substrate-free HfO$_2$ film 6 cation layers thick, cut parallel to the (100) plane of the monoclinic P21/c crystal, 1 NH$_3$(ads) per side per cell, cell area 27 Å² by one-shot HSE06 on r2SCAN+rVV10 orbitals and geometries (remark: this method missed its lab check; sensitive to the arrangement of H; the k-mesh can miss a band edge) => ionisation energy from the bulk band edge (mean of both faces) 6.59 eV